DFT results

GaAl(PO4)2 (C2) by r2SCAN → largest longitudinal e 0.27 C/m², largest longitudinal d 3.7 pC/N, largest shear d 6.8 pC/N, size of hydrostatic d 0.8 pC/N, largest longitudinal g 92.3 mV m/N, largest thickness coupling k2 3.9 %
21R-silicon carbide by r2SCAN → largest longitudinal e 0.03 C/m², largest longitudinal d 0.1 pC/N, largest shear d 0.2 pC/N, size of hydrostatic d 0.0 pC/N, largest longitudinal g 0.9 mV m/N, largest thickness coupling k2 0.0 %